Computed values

Q: What does DFT (PBEsol) give for ZnScGaSe2STe (P1, triclinic)?
A: The computed band gap is 1.51 eV.